In₅AlAs₂P₄ (space group #1) by HSE => volume 25.6 Å³ per atom
fluorite-type NpH₂ by r²SCAN (remark: not the ground state) => volume 12.1 Å³ per atom